According to AM05, a (100) slab of PdPtGe2 in Pmn21, #31 (3.7 Å thick layer) has a density of electronic states g(E) within roughly 0.2 eV on either side of the Fermi level of 0.423 states/eV per atom.

According to PBEsol, CoCu in P2/m has a total magnetic moment per atom of 0.82 μB/atom.

At the vdW-DF-cx level, Pt4S3Se3Te2 in Pm, #6 shows a density of electronic states g(E) within roughly 0.4 eV on either side of the Fermi level of 0.254 states/eV per atom.

According to SevenNet-l3i5 (machine-learned potential), Pd2GeSi in Pmn21, #31 (remark: without LO-TO splitting) has an ω_max(Γ) of 325 cm-1.

At the SevenNet-l3i5 (machine-learned potential) level, a neutral hafnium-on-cadmium antisite defect (Hf_Cd) in HfCdO3 in R32, #155 (30-atom cell, μ_i = μ_i(pure element)) shows an E_form of -3.53 eV.

At the PBE+D2 level, MgScAlO4 in R3m shows a computed minimum vertical band gap of 4.288 eV.

At the PBEsol level, a (0001) slab of SnO2 in P3221, #154 (8.3 Å thick layer) shows a surface energy γ of 0.53 J m-2.

At the PBEsol level, the (101) surface of RbAu4In2 in I4/mcm (6.0 Å film) shows a density of electronic states g(E) within roughly 0.2 eV on either side of the Fermi level of 0.350 states/eV per atom.